Calculations on an extra Fe atom in amorphous InGaZnO4 (charge +3, Fermi level at mid-gap, mean over cells' lowest sites) with HSE06 on r2SCAN geometries (remark: not checked against measurements; a learned potential made the glass) yield an insertion energy relative to an isolated Fe atom of -7.28 eV. Calculations on an extra Ir atom in densified amorphous SiO2 (charge +1, Fermi level at mid-gap, mean over cells' lowest sites) with DD-PBE0 on r2SCAN geometries (remark: not checked against measurements; the glass is a bond-switching model) yield an insertion energy relative to an isolated Ir atom of -1.07 eV. With optB86b-vdW on r2SCAN geometries, we obtain for a zinc-on-carbon substitution (Zn_C) in Ti2CN [I41/amd, No. 141] (ordered phase of the alloy) (remark: not checked against measurements) a defect formation energy of dissolved Zn, carbon chemical potential from diamond, Zn from its bulk of 4.60 eV. With r2SCAN, we obtain for Br at a vacancy trap on the C sublattice of tungsten carbide (WC) [P-6m2, No. 187] (Br coordinated by 6 W and 8 C, vacancy formation energy included, Br referenced to Br2 gas and removed C to elemental C) (remark: not checked against measurements) a dissolution energy neglecting zero-point vibrations of 5.82 eV and a ZPE-corrected solution energy of 5.88 eV. Calculations on one NH3 molecule in amorphous-phase GeS2 (min.-energy site, 1 cell, d(center–nearest atom) = 1.3 Å in pristine glass, min. contact d(N···Ge) = 1.98 Å) with r2SCAN on r2SCAN+rVV10 geometries (remark: not checked against measurements; a learned potential made the glass) yield a solution energy (relative to the free gas, negative if bound) of -0.90 eV. Calculations on rhodium in an interstitial position (Rh_i) in titanium silicon carbide (Ti3SiC2) [P63/mmc, No. 194] with PBEsol on r2SCAN geometries (remark: not checked against measurements) yield a Rh defect formation energy (reference: elemental bulk Rh) of 0.23 eV. With RPBE on r2SCAN geometries, we obtain for a substitutional Au impurity at the N site in hexagonal TaN [P-6m2] (remark: not checked against measurements; may not be converged with the cell's size) an E_sol(Au) vs. bulk Au and N2 of 10.90 eV. With RPBE on r2SCAN geometries, we obtain for Bi on Al's site in AuAl2 [Fm-3m] (remark: not checked against measurements) a Bi impurity formation energy, referenced to bulk Bi and bulk Al of 1.93 eV. Calculations on a magnesium-on-titanium substitution (Mg_Ti) in TiRu [Pm-3m, No. 221] (chemical-potential range limited by precipitation of the pure elements or by vacancies forming spontaneously, without other compounds as competing phases) with optB86b-vdW on r2SCAN geometries (remark: not checked against measurements; may not be converged with the cell's size) yield a dissolution energy of Mg from bulk Mg (Ru-rich) of -0.64 eV and a dissolution energy of Mg from bulk Mg (Ti-rich) of 0.89 eV. With PBEsol on rescaled r2SCAN geometries, we obtain for interstitial S in TaC [Fm-3m] (most stable site, S takes a site of C and pushes that atom out, S next to 1 C and 6 Ta, host C displaced off the lattice sites, S taken from S2 gas) (remark: not checked against measurements; the small cell strains the interstitial, raising its energy) a dissolution energy neglecting zero-point vibrations of 6.23 eV and a zero-point-corrected dissolution energy (zero-point term from r²SCAN) of 6.28 eV. Calculations on a manganese-on-molybdenum substitution (Mn_Mo) in dimolybdenum carbide (Mo2C) [Pbcn, No. 60] with r2SCAN (remark: not checked against measurements) yield a Mn impurity formation energy, referenced to bulk Mn and bulk Mo of 0.26 eV. With RPBE on r2SCAN geometries, we obtain for beryllium in an interstitial position (Be_i) in titanium diboride (TiB2) [P6/mmm, No. 191] (remark: not checked against measurements; may not be converged with the cell's size; it pushes an atom of B off its site) a Be defect formation energy (reference: elemental bulk Be) of 5.87 eV. Calculations on V on W's site in W2C [P-31m] (rich limits set by the pure elements or spontaneous vacancies, ignoring other compounds) with RPBE on r2SCAN geometries (remark: not checked against measurements) yield a dissolution energy of V from bulk V (W-rich) of -1.06 eV and a dissolution energy of V from bulk V (C-rich) of -1.11 eV. Calculations on P at a vacancy trap on the Rh sublattice of rhodium aluminide (RhAl) [Pm-3m, No. 221] (P coordination: 8 Al + 6 Rh, vacancy E_f included, P ref.: PH3 with H2 evolved, Rh ref.: pure element) with RPBE on rescaled r2SCAN geometries (remark: not checked against measurements) yield a dissolution energy neglecting zero-point vibrations of 3.49 eV and a zero-point-corrected dissolution energy (zero-point term from r²SCAN) of 3.30 eV. With PBEsol on r2SCAN geometries, we obtain for a K substitutional on Ti in hexagonal pentatitanium trisilicide [#193] (most stable of the symmetry-inequivalent sites) (remark: not checked against measurements) a K impurity formation energy, referenced to bulk K and bulk Ti of 5.22 eV. Calculations on zinc in an interstitial position (Zn_i) in titanium (Ti) [P63/mmc, No. 194] with optB86b-vdW on r2SCAN geometries (remark: not checked against measurements; it pushes an atom of Ti off its site) yield a Zn defect formation energy (reference: elemental bulk Zn) of 1.92 eV.